Simulation summary

Q: What does r2SCAN+rVV10 give for perovskite CaTiO$_3$ with 1 Bi and 1 Li both substituting for Ca per 8 formula units (lowest-energy configuration found, zero stress, space group Pm, pseudocubic axes with a ≤ b ≤ c) (remark: not checked against measurements; the perovskite cell's tilts and polarity may come from its cation order; the cell is polar, so this may be a frozen ferroelectric's response; includes local shifts around the defects)?
A: The P$_{ion}$ (formal charges) is 23.1 μC/cm².

Task: estimate the r2SCAN+rVV10 result for rutile TiO$_2$ with 1 Ti replaced by La and 1 O by Cl in a supercell of 16 formula units (lowest-energy configuration found, relaxed to zero stress, space group Cm, parent rutile axes with a ≤ b) (remark: not checked against measurements; the rutile cell can't hold a distortion that may lower it; functionals disagree on whether it's polar; the cell is polar, so this may be a frozen ferroelectric's response; its symmetry isn't settled; undoped rutile TiO2 comes out much too soft; includes local shifts around the defects).
Answer: P$_{ion}$ (formal charges) 26.2 μC/cm²

Q: What does DFT (LDA) give for a (001)-oriented BaTiO$_3$/BaZrO$_3$ perovskite superlattice (3:1 layering, zero stress, Pmc21, pc axes labelled a ≤ b) (remark: not checked against measurements; the cell is polar, so this may be a frozen ferroelectric's response)?
A: The P$_{ion}$ (formal charges) is 19.2 μC/cm².

Task: estimate the r2SCAN+rVV10 result for perovskite KNbO3 ((110) film at +2% biaxial strain, space group Cm, pseudocubic axes a ≤ b) (remark: not checked against measurements; functionals give different space groups; the cell is polar, so this may be a frozen ferroelectric's response; one mode may be slightly unstable).
Answer: P$_{ion}$ (formal charges) 30.1 μC/cm²

Q: What does r2SCAN+rVV10 give for rutile TiO2 with 1 Dy for Ti and 1 Ta for Ti in 16 formula units (lowest arrangement found, stress-free, space group Cm, the ideal rutile cell's axes a ≤ b) (remark: not checked against measurements; the rutile cell can't hold a distortion that may lower it; functionals disagree on how polar it is; the cell is polar, so this may be a frozen ferroelectric's response; undoped rutile TiO2 comes out much too soft; includes local shifts around the defects)?
A: The P$_{ion}$ (formal charges) is 8.2 μC/cm².

Task: estimate the r2SCAN+rVV10 result for the 8-formula-unit perovskite CaTiO$_3$ cell containing 2 Na in place of Ca and 1 vacant O site (zero-stress geometry in P1, lowest-energy atomic arrangement found, axes chosen so that a$_{pc}$ ≤ b$_{pc}$ ≤ c$_{pc}$) (remark: not checked against measurements; the perovskite cell's tilts and polarity may come from its cation order; the cell is polar, so this may be a frozen ferroelectric's response; includes local shifts around the defects).
Answer: P$_{ion}$ (formal charges) 13.8 μC/cm²

Q: What does DFT (LDA) give for BaTiO$_3$ (perovskite, 8 f.u. cell, 3 La in place of Ba, 3 Al in place of Ti) (SG Cm, 1 SQS, stress = 0, pseudocubic a ≤ b ≤ c) (remark: not checked against measurements; the cell is polar, so this may be a frozen ferroelectric's response; includes local shifts around the defects)?
A: The P$_{ion}$ (formal charges) is 2.2 μC/cm².